Simulation summary

## gaseous Fe(CO)3(PH3), name: tricarbonyl(phosphine)iron
CCSD(T)//ωB97X-D3(BJ) results
remark: not checked against measurements; spin-contaminated
vertical detachment energy (VDE) of the anion: 2.34 eV